Simulation summary

harmonic transition-state theory on optB88-vdW//rev-vdW-DF2 run on MoOCl4* + Zn* → MoOCl3* + ZnCl* on Mo(110) (14.3 Zn/nm² precoverage), A = 1.12 nm² (remark: the same calculation in rev-vdW-DF2 missed its lab check on clean surfaces' barriers; the barrier may be too low, as DFT didn't follow the whole path; DFT didn't follow the whole path; may be too fast, as any rise to the separated fragments isn't counted) finished: log10 of the forward rate coefficient in s⁻¹ per surface site at 200 °C, for unit coverages of the reactants = 11.5, log10 of the forward rate coefficient in s⁻¹ per surface site at 300 °C, for unit coverages of the reactants = 11.7, log10 of the forward rate coefficient in s⁻¹ per surface site at 400 °C, for unit coverages of the reactants = 11.9
r2SCAN with a full core hole run on amorphous In-Ga-Zn oxide (In:Ga:Zn = 1:3:2), O atom (neighbours Ga at 1.95 Å (which has 5 O), Zn at 1.96 Å (4 O), Zn at 2.00 Å (4 O), In at 2.20 Å (5 O)), defect-free, quenched sample 3, 1 eV broadening, energy scale calibrated to ZnO's measured peak (remark: not checked against measurements; a learned potential made the glass) finished: O K-edge XAS peak cross-section (1st of 3 peaks) = 1.18 Mb, cross section at the 2nd of 3 maxima in the O K-edge NEXAFS = 0.89 Mb, peak absorption cross section σ_peak at the oxygen K edge (3rd peak out of 3) = 0.78 Mb
r2SCAN + a Boltzmann-Landauer line model run on polycrystalline fcc Cu interconnect with a 0.5 nm non-conducting liner, aspect ratio of 2, T = 295 K, totally diffuse walls, grain length matching line width (remark: not checked against measurements; some of the line model's inputs missed their lab checks; the grain boundaries' resistance may not be converged; the grain boundaries' resistance may depend on the cell) finished: R/L at 8 nm trench width = 1000 Ω/μm, R/L at 10 nm trench width = 507 Ω/μm, R/L at 15 nm trench width = 154 Ω/μm, R/L at 20 nm trench width = 68.1 Ω/μm, R/L at 50 nm trench width = 6.08 Ω/μm
r2SCAN with HSE06 band edges run on ferroelectric lithium tantalate in R3c, C_Li (remark: the host's gap is unsure) finished: transition level (+1/+3) above Ev = 4.06 eV, transition level (+1/+3) below Ec = 1.38 eV
ωB97M-V//ωB97X-D3(BJ) run on the gas-phase dissociation AlH(OSiMe3)⁺ (rearranged) → AlH + OSiMe3⁺ (rearranged) (remark: not checked against measurements) finished: reaction energy for dissociation at 0 K = 3.73 eV
ωB97M-V//ωB97X-D3(BJ) run on loss of neutral NH2 on electron ionization of gas-phase Si(NH2) to leave Si⁺ and 2 free electrons (remark: not checked against measurements) finished: thermochemical reaction threshold ΔE(0 K) = 12.33 eV
ωB97X-D3(BJ) run on ScCl3 + BH3 → ScHCl2 + BH2Cl (gas-phase ligand exchange) finished: ΔS_rxn at 298 K and 1 bar = 25.3 J/(mol K), ΣZPE(products) − ΣZPE(reactants) = -3.4 kJ/mol
transition-state theory on ωB97M-V//r2SCAN+rVV10 run on amorphous HfO2 surface with an OH density of 6.7 nm⁻², reaction O-H* + Hf(NMe2)4 → O-Hf(NMe2)3* + HNMe2 (Hf(NMe2)4 = tetrakis(dimethylamido)hafnium) at a full inhibitor layer of methanethiol (bound by MeSH + OH* → CH3S* + H2O; 3.3 per nm²), less one molecule per cell,, 1.19 nm² slab cell, gas phase at 10 Pa (remark: not checked against measurements; one patch of a glass that a learned potential made; with estimated vibrations) finished: Arrhenius activation energy of the reaction from the adsorbed state at 250 °C = 0.03 eV, log10 of the rate constant from the adsorbed state in s⁻¹ at 250 °C = 11.9, common logarithm of the rate coefficient for the reverse process (per second) at 250 °C = 11.1, base-10 logarithm of the reactive sticking coefficient, 250 °C = 0.0
a collision-limit estimate on r2SCAN-D4//PBE0-D3(BJ) run on gas-phase reaction SbMe2(nPr) → SbMe2 + nPr (remark: not checked against measurements) finished: maximum possible log10 k∞ at 200 °C, k∞ in s⁻¹ = -4.0, maximum possible log10 k∞ at 300 °C, k∞ in s⁻¹ = 0.1, maximum possible log10 k∞ at 400 °C, k∞ in s⁻¹ = 3.0
scalar-relativistic PBE0 run on Ba + Pt system (two neutral atoms in free space), lowest-energy electronic solution found, vs. two non-interacting atoms (remark: not checked against measurements; lacks spin-orbit coupling, which matters here) finished: interatomic potential at 1.2 Å = 131.6 eV, interatomic potential at 1.3 Å = 82.08 eV, interatomic potential at 1.4 Å = 50.68 eV, interatomic potential at 1.5 Å = 30.51 eV, interatomic potential at 1.6 Å = 17.47 eV, interatomic potential at 1.8 Å = 3.631 eV
TASK on r2SCAN geometries run on 4H-SiC (P63mc) with Sb on 1.56% of the C sites (7.6×10²⁰ cm⁻³), periodic array of neutral dopants, site beside 4 Si (hexagonal), at the undoped r2SCAN lattice, site symmetry 3m, no spin-orbit coupling (remark: not checked against measurements; another form is close in energy, and other methods may prefer it) finished: rms electron–defect scattering matrix element of the dopant multiplied by supercell volume Ω, for q = 1.18 Å⁻¹ at 0.00 eV from the conduction band edge = 180 eV Å³
RPBE//rev-vdW-DF2 run on surface reaction MoOI4(a) → MoOI3(a) + I(a) on the Si termination of hexagonal MoSi2(10-11) (remark: this method puts whole depositions too far uphill; the surface itself rearranges) finished: ΔrE for separately adsorbed species = -0.87 eV